Crystal, Space group, Theory, Remark, net magnetic moment μ [μ_B/atom]
VP2O7, C2/c, r2SCAN, -, 0.00
ZrMo2N4, Pbcn, r2SCAN, -, 0.00
Ta7V7MoPoO40, Cm, r2SCANh, -, 0.00
Sm3ReO8, P21/c, r2SCAN, 4f moments left out, 0.00
Mn8Sn5, Pnma, r2SCAN, the magnetic order is undecided, 0.01
Ca7Cu8NiO16, Pmm2, HSE06, -, 0.06
Ni3CoTe8, R-3, r2SCAN, -, 0.03
Zr3O, P321, PBEsol, -, 0.00
TiAsTe4, Cm, vdW-DF-cx, -, 0.00
LuFeCo, Imma, r2SCAN, -, 1.07
Na5WSbSe2S6, Pm, r2SCAN, -, 0.00
Na3Pd4Sc3Te14, R3m, r2SCAN+rVV10, -, 0.00
Cs4SnTe3Se, Pnma, r2SCAN, -, 0.00
CsSi3BP4, Pbcm, vdW-DF-cx, -, 0.00
TaWTcC2N, Amm2, PBEsol, -, 0.00
Sr2TiGeO6, Fm-3m, HSE06, -, 0.00